Computed values

Compound; Space group; Case; Theory; Remark; Result
FeSi-type ruthenium monosilicide; P2₁3; -3% uniaxial strain along [001]; rVV10; -; volume per atom 13.4 A^3/atom
Zr4PtCu; Cmmm; -; r2SCAN meta-GGA; -; volume per atom 19.7 A^3/atom
cadmium gallium oxide; P-42m; -; DFT (PBEsol); -; "elastic modulus C33 151.2 GPa; elastic modulus C44 32.09 GPa; ν (Hill average) 0.359"
LuPd₄In; F-43m; -; r2SCAN meta-GGA; -; "theoretical density 11.26 g/cc; ⟨dNN⟩ 2.800 Å; unit-cell edge length a 7.502 Å; ⟨d⟩ from the Pd site to its 6 NNs 2.652 Å"
Ti₄Mo₃Pt; Pmmm; -; MACE-MPA-0 (machine-learned potential); -; volume per atom 15.7 A^3/atom
Ga4Al2AsP5; Cm; -; HISS; -; computed band gap 2.52 eV
BaRaCaSeO₆; F-43m; on the lattice of BaRaCaTeO6; HSE06 hybrid DFT; -; computed band gap 3.53 eV
PSeCl; R3m; -; MGGAC; -; orientationally averaged effective hole mass (harmonic average) 0.960 m0
PdPtH₆; R-3; -; r2SCAN meta-GGA; -; volume per atom 8.5 A^3/atom
trigermanium tetranitride; P31c; +1.2% biaxial strain in the (11-20) plane; DFT-LDA; -; computed minimum direct energy gap 2.278 eV
SrCa3Te2S2; Cmmm; -0.75% biaxial strain in the (001) plane; HSE06 hybrid DFT; -; computed band gap 2.66 eV
CuIn₃N₂S₂; P-4m2; -; r2SCAN meta-GGA; -; "unit-cell edge length a 3.713 Å; lattice parameter c 10.56 Å; theoretical density 5.706 g/cc; ⟨dNN⟩ 2.224 Å"
Cd₂Mg₂SSe₃; Amm2; -; HSE06 hybrid DFT; -; computed band gap 2.49 eV
BeAg2SnTe4; I-42m; -; DFT (PBEsol); without LO-TO splitting; ω_max(Γ) 465 cm-1
W₄Si₃C; Fmm2; -; OFR2; -; volume per atom 13.8 A^3/atom
Pd₃RuSi₈; Pm-3m; -; DFT (PBEsol); -; incompressibility 156 GPa